First-principles data

Cu$_{2}$MgSnS$_{4}$ (copper magnesium tin sulfide) in Pm
functional: r2SCAN+rVV10
bulk elastic modulus: 81 GPa

H$_{2}$Ni$_{18}$O$_{19}$ in R$\bar{3}$m
functional: r2SCAN+U+rVV10
bulk elastic modulus: 179 GPa

AgCdGaTe$_{3}$ in Cm
functional: r2SCAN+rVV10
bulk elastic modulus: 46 GPa

Hf4CoPd5Sn4 in P-42m
functional: DFT (PBEsol)
bulk elastic modulus: 148 GPa

PbGe2O6 in P321
functional: DFT (r2SCAN)
bulk elastic modulus: 202 GPa

Be2Al3BO8 in P21/m
functional: DFT (r2SCAN)
bulk elastic modulus: 240 GPa

H$_{2}$InO$_{4}$Tl in R$\bar{3}$m
functional: r2SCAN+rVV10
bulk elastic modulus: 151 GPa

Al$_{4}$As$_{4}$Cd$_{7}$S$_{8}$Yb in R3m
functional: r2SCAN+rVV10
bulk elastic modulus: 65 GPa

GaInV$_{6}$ in Pm$\bar{3}$
functional: DFT (r2SCAN)
bulk elastic modulus: 121 GPa

MnS$_{2}$ (manganese disulphide) in R$\bar{3}$m
functional: r2SCAN+rVV10
bulk elastic modulus: 38 GPa
lab value: MnS2 (hauerite, Pa-3): bulk modulus = 76 GPa (static compression)

ScAlCO in P63mc
functional: DFT (r2SCAN)
bulk elastic modulus: 185 GPa

Sm$_{2}$CuO$_{4}$ (samarium copper oxide) in Cmce
functional: r2SCAN+U
bulk elastic modulus: 124 GPa

Mn$_{3}$Sc$_{2}$Si$_{3}$Ti in Amm2
functional: DFT (r2SCAN)
bulk elastic modulus: 100 GPa

NbP$_{2}$Tc in P$\bar{6}$m2
functional: DFT (r2SCAN)
bulk elastic modulus: 211 GPa

NbOs$_{8}$Ta in P4/m
functional: DFT (r2SCAN)
bulk elastic modulus: 349 GPa

B19 IrW
functional: DFT (r2SCAN)
bulk elastic modulus: 359 GPa